At the rev-vdW-DF2//r2SCAN+rVV10 level, rearranged OH-terminated amorphous SiO2 after adsorption of 0.7 HF/nm² (1.45 nm² cell) (remark: a rebuilt layer, which a real surface needn't reach; one patch of a glass that a learned potential made) shows a vacuum-level shift ΔE_vac from the unmodified surface, with the slab-interior potential as reference of 0.34 eV. According to r2SCAN+rVV10, m-HfO2(001) with 7.6 bridging OH nm⁻², after F substitution of 1.9 OH nm⁻² (1.05 nm² cell) has a vacuum-level shift ΔE_vac from the unmodified surface, with the slab-interior potential as reference of 0.34 eV. According to HSE06//r2SCAN+rVV10, originally adsorbate-free Ge(100) with buckled dimer rows in p(2×2) order, with 7.8 H nm⁻² added by adsorption (1.28 nm² cell) (remark: a rebuilt layer, which a real surface needn't reach; r2SCAN+rVV10 missed its lab check on level shifts) has a vacuum-level shift ΔE_vac from the unmodified surface, with the slab-interior potential as reference of -0.15 eV. At the r2SCAN+rVV10 level, AlN(10-10), with one OH on each top Al and one H on each top N, after adsorbing 2.2 HCl per nm² (0.93 nm² cell) (remark: a rebuilt layer, which a real surface needn't reach; the starting surface has a lower form) shows a vacuum-level shift ΔE_vac from the unmodified surface, with the slab-interior potential as reference of 1.54 eV. At the RPBE//r2SCAN+rVV10 level, rearranged OH-terminated amorphous Ta2O5 after adsorption of 3.1 HF/nm² (1.27 nm² cell) (remark: one patch of a glass that a learned potential made) shows a vacuum-level shift ΔE_vac from the unmodified surface, with the slab-interior potential as reference of 0.39 eV. At the rev-vdW-DF2//r2SCAN+rVV10 level, m-ZrO2(-111), clean before modification, with 3.0 O nm⁻² converted to 2 Br each (1.33 nm² cell) shows a vacuum-level shift ΔE_vac from the unmodified surface, with the slab-interior potential as reference of 1.09 eV. According to RPBE//r2SCAN+rVV10, initially bare β-Si3N4(10-10), after adsorbing 1.5 HCl per nm² (1.32 nm² cell) (remark: a rebuilt layer, which a real surface needn't reach) has a vacuum-level shift ΔE_vac from the unmodified surface, with the slab-interior potential as reference of -0.38 eV. At the r2SCAN+rVV10 level, initially bare Si0.5Ge0.5(100), with buckled dimers (p(2×2)), after adsorbing 4.9 Br per nm² (1.23 nm² cell) (remark: one random arrangement of the alloy; this method missed its lab check on level shifts) shows a vacuum-level shift ΔE_vac from the unmodified surface, with the slab-interior potential as reference of 0.67 eV. At the r2SCAN+rVV10 level, the initially bare bixbyite Y2O3(111) surface at an adsorbed HCl coverage of 9.3 nm⁻² (1.94 nm² cell) (remark: a rebuilt layer, which a real surface needn't reach) shows a vacuum-level shift ΔE_vac from the unmodified surface, with the slab-interior potential as reference of 1.90 eV. According to r2SCAN+rVV10, Si(111), H-capped at every top Si atom, with Br in place of 2.6 H per nm² (1.15 nm² cell) (remark: this method missed its lab check on level shifts) has a vacuum-level shift ΔE_vac from the unmodified surface, with the slab-interior potential as reference of 0.51 eV. According to rev-vdW-DF2//r2SCAN+rVV10, initially clean rutile TiO2(110) with 2.6 adsorbed HBr molecules per nm² (1.15 nm² cell) (remark: sensitive to the slab's thickness) has a vacuum-level shift ΔE_vac from the unmodified surface, with the slab-interior potential as reference of 0.38 eV. At the RPBE//r2SCAN+rVV10 level, hydroxylated bixbyite In2O3(111), with 3.4 bridging OH per nm², after replacing 1.1 OH per nm² by F (1.78 nm² cell) shows a vacuum-level shift ΔE_vac from the unmodified surface, with the slab-interior potential as reference of 0.49 eV. At the r2SCAN+rVV10 level, initially bare amorphous Al2O3, after replacing 7.2 O per nm² by 2 F each (1.11 nm² cell) (remark: a rebuilt layer, which a real surface needn't reach; one patch of a glass that a learned potential made; the slab may be too thin) shows a vacuum-level shift ΔE_vac from the unmodified surface, with the slab-interior potential as reference of 1.05 eV. According to RPBE//r2SCAN+rVV10, hydroxylated rutile SnO2(110), with 4.7 terminal OH and 4.7 bridging OH per nm², after adsorbing 3.1 HCl per nm² (1.29 nm² cell) (remark: sensitive to the slab's thickness) has a vacuum-level shift ΔE_vac from the unmodified surface, with the slab-interior potential as reference of 0.48 eV. According to r2SCAN+rVV10, monolayer MoS2, after adsorbing 5.7 H per nm² (1.40 nm² cell) (remark: this coverage is unstable against its neighbours, or a lower structure was missed) has a vacuum-level shift ΔE_vac from the unmodified surface, with the slab-interior potential as reference of -0.42 eV. According to r2SCAN+rVV10, a rearranged form of bare β-Ga2O3(010), after adsorbing 10.2 HF per nm² (1.37 nm² cell) (remark: a rebuilt layer, which a real surface needn't reach) has a vacuum-level shift ΔE_vac from the unmodified surface, with the slab-interior potential as reference of -0.38 eV. According to HSE06//r2SCAN+rVV10, formerly bare MgO(100) after exchanging 5.7 O per nm² for Cl at 2 Cl per O (1.41 nm² cell) (remark: a rebuilt layer, which a real surface needn't reach) has a vacuum-level shift ΔE_vac from the unmodified surface, with the slab-interior potential as reference of 2.02 eV. According to HSE06//r2SCAN+rVV10, Br-substituted, initially bare wurtzite ZnO(10-10) (1.5 O nm⁻² removed, 2 Br added per O removed) (1.34 nm² cell) has a vacuum-level shift ΔE_vac from the unmodified surface, with the slab-interior potential as reference of 0.55 eV. At the rev-vdW-DF2//r2SCAN+rVV10 level, initially bare GaN(10-10), after replacing 3.0 N per nm² by 3 Cl each (0.99 nm² cell) (remark: a rebuilt layer, which a real surface needn't reach) shows a vacuum-level shift ΔE_vac from the unmodified surface, with the slab-interior potential as reference of 0.91 eV. According to r2SCAN+rVV10, 4H-SiC(0001), with one OH on each top Si atom, after replacing 6.1 OH per nm² by Cl (0.98 nm² cell) (remark: on the hexagonally stacked one of this polytype's two terraces; the starting surface has a lower form; this method missed its lab check on level shifts) has a vacuum-level shift ΔE_vac from the unmodified surface, with the slab-interior potential as reference of 0.77 eV. According to RPBE//r2SCAN+rVV10, a rearranged hexagonal La2O3(0001) surface, hydroxylated with OH groups, with 7.5 F/nm² substituted one-for-one for OH (1.20 nm² cell) has a vacuum-level shift ΔE_vac from the unmodified surface, with the slab-interior potential as reference of 1.03 eV. According to r2SCAN+rVV10, rearranged OH-terminated amorphous InGaZnO4 with 5.2 OH/nm² replaced by Cl (1.16 nm² cell) (remark: a rebuilt layer, which a real surface needn't reach; one patch of a glass that a learned potential made) has a vacuum-level shift ΔE_vac from the unmodified surface, with the slab-interior potential as reference of 1.04 eV.